monoclinic HfO2 [P21/c], C on O's site next to Sr on Hf's site, charge -2, on the O site with 3 Hf at 2.04 to 2.14 Å, atom: Sr with 6 O at 2.28 to 2.65 Å and 1 C at 2.63 Å, part of the defect by r²SCAN ΔSCF (remark: such values missed their lab check, which had only other elements) → core-level Sr 3d binding-energy shift (relative to Sr on Hf's site at charge -2) 0.82 eV, initial-state part of the Sr 3d shift (relative to Sr on Hf's site at charge -2) 0.89 eV, final-state (screening) part of the Sr 3d shift (relative to Sr on Hf's site at charge -2) -0.07 eV